Simulation summary

Crystal & Case & Functional & Remark & Result \\
\hline
reaction Cu(dmap)2* → Cu(CH3N(CH3)CH2C(CH3)O)(dmap)* + H* on Al/Cu-terminated η2-CuAl(001) (axes b < c < a) & dmap: 1-dimethylamino-2-propoxide & rev-vdW-DF2 & this method puts whole depositions too far uphill & ΔE_r (each adsorbed species calculated separately) 0.67 eV \\
amorphous Hf2Si2O5N2 & reaction Si-N + HBr → Si-Br + H-N of one molecule with one Si-N bond, at one 1.72 Å bond picked as typical, with the attacked Si bonded to 2 O and 2 N, and the leaving N to 3 Si at angles of 109° and 128° to the bond & rev-vdW-DF2 on r2SCAN+rVV10 geometries & the same calculation in r2SCAN+rVV10 missed its lab check on reaction energies; a learned potential made the glass; other bonds change too; the search is unsure in glasses with a metal; the molecule splits at another bond first; the attacked bond doesn't fully break & overall reaction energy from the free gas molecule and guest-free glass to the product (negative if downhill) 1.24 eV \\
Si2H6* ⟶ SiH3SiH2* + H* on a 5.1 nm⁻² F-precovered, Si-terminated IrSi(011) surface (b < a < c) & supercell area of 1.57 nm² & optB88-vdW//rev-vdW-DF2 & not checked against measurements; an adsorbed state may be short-lived; it may split as it lands; a bond is so stretched that an adsorbate may be little more than its pieces & ΔE_r (each adsorbed species calculated separately) -1.42 eV \\
surface reaction IrF2_ads → IrF_ads + F_ads on single-crystal Ir(100) & - & rev-vdW-DF2 & this method puts whole depositions too far uphill & ΔE_r (each adsorbed species calculated separately) -0.67 eV \\
surface reaction CH2CHCO_ads → CHCHCO_ads + H_ads on single-crystal Ni(111) & - & r2SCAN+rVV10//rev-vdW-DF2 & not checked against measurements & ΔE_r (each adsorbed species calculated separately) -0.20 eV \\
Cl/NH-terminated β-Si3N4(0001) (6.0 Cl/nm², 6.0 NH/nm²) & etch step (*N)2(*NH)SiCl + HCl(g) → (*N)(*NH)SiCl2 + *NH (HCl breaking the Si-N back bond (to *N)), cell area 1.50 nm² & RPBE//r2SCAN+rVV10 & not checked against measurements; the product is barely a minimum & E_rxn (product minus isolated reactants) 3.32 eV \\
reaction Hf(MeCp)2(CH3)* → Hf(MeCp)(CH3)* + (MeCp)* on Si-terminated HfSi(210) (axes b < c < a) & - & RPBE//rev-vdW-DF2 & this method puts whole depositions too far uphill & ΔE_r (each adsorbed species calculated separately) -0.84 eV \\
H2O* → OH* + H* on acac-precovered Mo(321) (1.8 acac/nm²) & 1.67 nm² cell, acac: acetylacetonate & RPBE//rev-vdW-DF2 & not checked against measurements; the layer has a lower arrangement that the search missed & ΔE_r (each adsorbed species calculated separately) -1.69 eV \\
surface decomposition of Al(CH3)Cl* to Al(CH3)* + Cl* on the Al termination of Ni2Al3(10-11) & - & rev-vdW-DF2 & this method puts whole depositions too far uphill & ΔE_r (each adsorbed species calculated separately) -0.47 eV \\
hydroxylated (101) surface of α-cristobalite SiO2, 4.9 OH nm⁻², all single silanols & reaction O-TaCl4* + AlEt3 → O-TaEtCl3* + AlEt2Cl (ligand swap with a co-reactant; following O-H* + TaCl5 → O-TaCl4* + HCl; the grafted Ta is bonded to one O and one OH of the surface), 1.63 nm² supercell & HSE06-D3(BJ)//r2SCAN+rVV10 with a ωB97M-V cluster correction & not checked against measurements & reaction energy after desorption of the gaseous product, relative to the separated reactants -0.39 eV; reaction energy from separated reactants to adsorbed products, before desorption -1.87 eV; desorption energy of the volatile product 1.48 eV \\
a-HfO2 with 6.7 F/nm² & etch step *HfF5 + *O + HF(g) + H2O(g) → *HfF5-F + *O-H + H2O(g) (HF splitting its H-F bond over HfF5 and O, with H2O as the proton's relay), at a site where one Hf atom starts bonded to F at 1.89, F at 2.06, F at 2.09, F at 2.15, F at 2.16, O at 1.96 Å, 1.19 nm² cell & HSE06-D3(BJ)//r2SCAN+rVV10 & not checked against measurements; an adsorbed atom ends beneath the surface; one patch of a glass that a learned potential made; one site of one small amorphous model; the surface is metastable, as it has a lower form & energy of the separated products relative to the separated reactants, at the most favourable site found -0.72 eV \\
the reaction Ni(tmeda)Cl2* + SiH3* → Ni(tmeda)Cl* + SiH3Cl* on Ni/Si-terminated NiSi(010) (axes b < a < c) & tmeda: tetramethylethylenediamine & rev-vdW-DF2 & this method puts whole depositions too far uphill; a pose with a barely broken bond is lower & ΔE_r (each adsorbed species calculated separately) -0.20 eV \\
SiH3CH3* → CH3* + SiH3* on C54-TiSi2(111) (Si-terminated) with 4.4 CH3CH(CH3)O/nm² preadsorbed & supercell area of 1.36 nm² & optB88-vdW//rev-vdW-DF2 & not checked against measurements; the surface itself rearranges; the layer rearranges into a lower form than its reference; an adsorbed state may be short-lived; the layer rearranges into a higher form than its reference, and a lower one may exist; the layer has a lower arrangement that the search missed; the search may have missed a lower arrangement of the layer & ΔE_r (each adsorbed species calculated separately) 1.01 eV \\
amorphous Si2N2O surface bearing 1.7 NH2 groups, 3.4 OH groups and 3.4 NH groups per square nanometer & etch step (*O)SiF3 + HF(g) + HF(g) → *OH + HF(g) + SiF4(g) (HF breaking the last Si-O back bond, with a second HF as the proton's relay; once the site has reacted with 2 HF; the site also has a dative bond to *NH2), reacting Si with initial Si–F 1.64, 1.64, 1.67 Å, Si–N 1.75 Å and Si–O 1.77 Å, 1.77 Å bond cleaved, 1.18 nm² supercell & HSE06-D3(BJ)//r2SCAN+rVV10 & not checked against measurements; its edge-sharing tetrahedra may be unusually reactive; one patch of a glass that a learned potential made; one site of one small amorphous model; the by-product is still bonded; the reference surface relaxed to a lower form; the surface is metastable, as it has a lower form & reaction energy from separated reactants to adsorbed products -0.92 eV; desorption energy E_des of both gas-phase products 0.71 eV \\
amorphous Si52N56H16 (a model of Si-rich SiN:H at 13 at.% H concentration) & reaction Si-H + HCl → Si-Cl + H2 of one molecule with one Si-H bond, at one 1.5 Å bond picked for a low transition state and for a low product, with the attacked Si bonded to 1 H, 2 N and 1 Si, and the leaving H to 1 Si & r2SCAN+rVV10 & this method missed its lab check on reaction energies; the glass is a bond-switching model & energy of reaction (referenced to the free gas and pristine glass, with the byproduct desorbed to the gas phase, negative when favorable) -1.29 eV \\
elementary step *SiBrI → *SiI + *Br over Sc/Si-terminated ScSi(010) (lattice parameters ordered c < a < b) & - & rev-vdW-DF2 & not checked against measurements & ΔE_r (each adsorbed species calculated separately) -1.68 eV \\
amorphous MgSiO3 & reaction Si-O + HBr → Si-Br + H-O of one molecule with one Si-O bond, mean over 3 typical bonds & rev-vdW-DF2 on r2SCAN+rVV10 geometries & the same calculation in r2SCAN+rVV10 missed its lab check on reaction energies; a learned potential made the glass; the search is unsure in glasses with a metal; many such bonds gave no path; at some sites the attacked bond doesn't fully break; at some sites it includes a lasting rearrangement of the glass & overall reaction energy from the free gas molecule and guest-free glass to the product (negative if downhill) 1.57 eV \\
surface decomposition of MoOI* to MoI* + O* on the Si termination of Mo5Si3(110) & - & r2SCAN+rVV10//rev-vdW-DF2 & this method puts whole depositions too far uphill & ΔE_r (each adsorbed species calculated separately) -0.18 eV \\
the reaction Si3H8* → SiH3SiHSiH3* + H* on Co/Si-terminated CoSi(100) precovered with 13.7 Si per nm² & 1.17 nm² cell & optB88-vdW//rev-vdW-DF2 & not checked against measurements & ΔE_r (each adsorbed species calculated separately) -1.12 eV \\
glassy InGaZnO4 & reaction Ga-O + NH3 → Ga-NH2 + H-O of one molecule with one Ga-O bond, reaction at Ga in 4-fold O coordination, cleaving a representative 1.84 Å bond to O that is linked to 2 Ga and 1 Zn at 115° and 122° to the cleaved bond & PBE0-D3(BJ) on r2SCAN+rVV10 geometries & the same calculation in r2SCAN+rVV10 missed its lab check on reaction energies; a learned potential made the glass; other bonds change too; the search is unsure in glasses with a metal; the attacked bond doesn't fully break; includes a lasting rearrangement of the glass & overall reaction energy from the free gas molecule and guest-free glass to the product (negative if downhill) 1.40 eV \\
the reaction NH3* + Cl* → NH2* + HCl* on Ru(0001) precovered with 5.9 Cl per nm² & 1.02 nm² cell & optB88-vdW//rev-vdW-DF2 & not checked against measurements & ΔE_r (each adsorbed species calculated separately) 1.49 eV \\
reaction Ni(acac)2* → Ni(CH3C(O)CHC(CH2)O)(acac)* + H* on Al-terminated NiAl(100) & acac: acetylacetonate & rev-vdW-DF2 & this method puts whole depositions too far uphill & ΔE_r (each adsorbed species calculated separately) -0.50 eV \\
clean (0001) surface of the α polymorph of Al2O3 & reaction BCl3 → BCl2* + Cl* (dissociative adsorption), 1.37 nm² supercell & ωB97M-V//r2SCAN+rVV10 & not checked against measurements; the product has a lower form & energy change on going from the separated reactants to the product -2.19 eV \\
reaction CoO(EtCp)* → CoO* + (EtCp)* on Co(0001) & - & optB88-vdW//rev-vdW-DF2 & this method puts whole depositions too far uphill & ΔE_r (each adsorbed species calculated separately) 0.68 eV \\
dissociation of adsorbed RuO3 into adsorbed RuO2 and O on the Al/Ru-terminated RuAl(110) surface & - & r2SCAN+rVV10//rev-vdW-DF2 & this method puts whole depositions too far uphill; the slab's lower magnetic state isn't used & ΔE_r (each adsorbed species calculated separately) -0.92 eV \\
adsorbate-free GaAs(110) & etch step (*As)2(*AsF)GaF → the surface without it + GaF(g) (GaF leaving; once the site has reacted with 1 F2), cell area 1.35 nm² & rev-vdW-DF2//r2SCAN+rVV10 & not checked against measurements & reaction energy to separated products 1.87 eV; E_des of the gaseous product 0.77 eV \\
BPSG with an atomic ratio B:P:Si = 3:2:14 (modeled as Si28B6P4O75) & reaction B-O + H2S → B-SH + H-O of one molecule with one B-O bond, single representative site, bond length 1.38 Å, bond angle 142° at the leaving O, nearest neighbors 3 O for the attacked B and 1 B and 1 P for the leaving O & PBE0-D3(BJ) on r2SCAN+rVV10 geometries & the same calculation in r2SCAN+rVV10 missed its lab check on reaction energies; the glass is a bond-switching model & overall reaction energy from the free gas molecule and guest-free glass to the product (negative if downhill) 0.86 eV \\
otherwise bare Si(001)-(2×1) & reaction SbH2* → SbH* + H* (decomposition of an adsorbed fragment; the group's H moves to a surface Si atom that is three or more bonds from its site, and its Sb atom bonds to a surface Si atom that is bonded to its site) at the two atoms of one dimer (Si-SbH2 and Si-H), 2.36 nm² supercell & r2SCAN+rVV10 & not checked against measurements; a bare dimer is flat rather than buckled in some state & reaction energy ΔE -0.36 eV; ΔE to the best-site product found -1.37 eV \\
decomposition of adsorbed CHCHCCH to adsorbed C2H2 and adsorbed CHC on Hf/N-terminated HfN(100) & - & optB88-vdW//rev-vdW-DF2 & not checked against measurements & ΔE_r (each adsorbed species calculated separately) 0.61 eV \\
surface step MoO2Br2* + Si* → MoO2Br* + SiBr* on the Si-terminated Mo3Si(110) surface carrying 17.7 preadsorbed Si per nm² & supercell area of 1.35 nm² & r2SCAN+rVV10//rev-vdW-DF2 & this method puts whole depositions too far uphill; the surface itself rearranges; an adsorbed state may be short-lived; the search may have missed a lower arrangement of the layer & ΔE_r (each adsorbed species calculated separately) -0.81 eV \\
reaction ZrHF3* → ZrF3* + H* on Al-terminated D023-ZrAl3(110) & - & r2SCAN+rVV10//rev-vdW-DF2 & this method puts whole depositions too far uphill & ΔE_r (each adsorbed species calculated separately) 0.57 eV \\
reaction Pt(CH3)2(cod)* + H* → Pt(CH3)(cod)* + CH4* on Pt(111) & cod: 1,5-cyclooctadiene & RPBE//rev-vdW-DF2 & this method puts whole depositions too far uphill & ΔE_r (each adsorbed species calculated separately) -1.01 eV \\